First-principles data

formula; space group; system; method; remark; result; experiment
rock-salt hafnium(III) nitride; Fm-3m; (001) surface, 13.5 Å thin film; GGA-PBE; doubtful: it includes the strain energy of another functional's geometry; surface energy per unit area 1.45 J/m^2; -
trigonal AlGa5P6; P3m1; In dopant on a Ga site (site 3 of 5), 1 out of 15; WC; -; "theoretical largest eigenvalue gap in the neighborhood of the Fermi level 1.284 eV; theoretical highest occupied to lowest unoccupied eigenvalue gap 1.284 eV"; -
tetragonal B2Nb3; P4/mbm; (100) surface, 9.3 Å thin film; GGA-PBE; -; work function φ 3.90 eV; B2Nb3 (P4/mbm): work function = 3.35 eV (extrapolated to 0 K from linear high-temperature dependence)
monoclinic Mg5O7Zn2; C2/m; (001) surface, 13.2 Å thin film; PBE+D3; doubtful: it includes the strain energy of another functional's geometry; surface energy per unit area 1.80 J/m^2; -
Hf3S5Se; Cm; sheet, 2 layers; PBE+D3(BJ); -; VBM depth below vacuum 6.02 eV; -
Hg2In; I4/mmm; -; PET-OMat-S (machine-learned potential); -; average volume per atom 26.9 Å³/atom; -
rhombohedral ordered GaTe0.5Se0.5; R3m; -; r²SCAN+D3(BJ); -; "a 3.922 angstrom; unit-cell edge length c 24.66 angstrom; density 5.249 g/cc; ⟨dNN⟩ 2.495 angstrom; mean spacing of neighbouring layers 8.218 angstrom"; -
Zn5SeTe4; R3m; (11-20) surface, 4.2 Å film; GGA-PBE; doubtful: it includes the strain energy of another functional's geometry; surface energy per unit area 0.22 J/m^2; -
orthorhombic HfO4Sn; Cmmm; neutral Hf on the Sn site, periodic cell with 24 atoms; PBE0@PBE; -; "theoretical largest eigenvalue gap in the neighborhood of the Fermi level 4.881 eV; theoretical highest occupied to lowest unoccupied eigenvalue gap 4.881 eV"; -
orthorhombic FeSTe; Pmn21; (100) surface, 7.2 Å thin film; LDA+U; doubtful; CBM depth below vacuum 5.15 eV; -
ZnSe; -; (110) film, about 12 Å thick, with Te for the outermost Se; GGA-PBE; -; CBM depth below vacuum 3.78 eV; -
orthorhombic AsMg3P; Cmme; -; GGA-PBEsol; -; average volume per atom 22.4 Å³/atom; -